We ran DFT (r2SCAN) on Ca4RhGe [C2/c] and found that its electric field gradient Vzz at Rh is -11.2 ×10²¹ V/m², its EFG asymmetry parameter η at the Rh site is 0.62, its electric field gradient Vzz at Ge is 8.41 ×10²¹ V/m², its EFG asymmetry parameter η at the Ge site is 0.16, its Ge quadrupolar coupling constant CQ (absolute value) is 39.9 MHz and its highest NQR transition frequency for Ge is 6.63 MHz.
When ordered CsSe0.5S0.5 [P2_1/c] is calculated with r2SCAN+rVV10, the electric field gradient Vzz at Se is 64.8 ×10²¹ V/m², the EFG asymmetry parameter η at the Se site is 0.07, the electric field gradient Vzz at S is 23.6 ×10²¹ V/m², the EFG asymmetry parameter η at the S site is 0.07, the S quadrupolar coupling constant CQ (absolute value) is 39.5 MHz and the highest NQR transition frequency for S is 19.8 MHz.
We ran DFT (r2SCAN) on La2NiPd3Ga2 [P3m1] and found that its electric field gradient Vzz at Ni is 4.30 ×10²¹ V/m², its EFG asymmetry parameter η at the Ni site is 0.00, its Ni quadrupolar coupling constant CQ (absolute value) is 16.9 MHz and its highest NQR transition frequency for Ni is 8.43 MHz.
We ran r2SCAN+U on Sr2CoSnO6 [P4/mmm] and found that its electric field gradient Vzz at Sr is -0.48 ×10²¹ V/m², its EFG asymmetry parameter η at the Sr site is 0.34, its Sr quadrupolar coupling constant CQ (absolute value) is 3.52 MHz, its highest NQR transition frequency for Sr is 0.581 MHz, its electric field gradient Vzz at Co is 12.5 ×10²¹ V/m² and its EFG asymmetry parameter η at the Co site is 0.07.
When WNi4Pt [F-43m] is calculated with DFT (r2SCAN), the electric field gradient Vzz at W is 0.00 ×10²¹ V/m², the electric field gradient Vzz at Ni is -2.84 ×10²¹ V/m², the EFG asymmetry parameter η at the Ni site is 0.00, the Ni quadrupolar coupling constant CQ (absolute value) is 11.1 MHz, the highest NQR transition frequency for Ni is 5.56 MHz and the electric field gradient Vzz at Pt is 0.00 ×10²¹ V/m².
We ran DFT (r2SCAN) on ZrRuAl2 [P4/mmm] and found that its electric field gradient Vzz at Zr is 1.51 ×10²¹ V/m², its EFG asymmetry parameter η at the Zr site is 0.00, its Zr quadrupolar coupling constant CQ (absolute value) is 6.41 MHz, its highest NQR transition frequency for Zr is 1.92 MHz, its electric field gradient Vzz at Ru is 2.67 ×10²¹ V/m² and its EFG asymmetry parameter η at the Ru site is 0.00.
We ran r2SCAN+rVV10 on GaHf2Te4 [C2/m] and found that its electric field gradient Vzz at Ga is -0.67 ×10²¹ V/m², its EFG asymmetry parameter η at the Ga site is 0.06, its Ga quadrupolar coupling constant CQ (absolute value) is 2.75 MHz, its highest NQR transition frequency for Ga is 1.38 MHz, its electric field gradient Vzz at Hf is -9.55 ×10²¹ V/m² and its EFG asymmetry parameter η at the Hf site is 0.00.
When YSc2 [C2/m] is calculated with DFT (r2SCAN), the electric field gradient Vzz at Y is 1.55 ×10²¹ V/m² and the EFG asymmetry parameter η at the Y site is 0.70.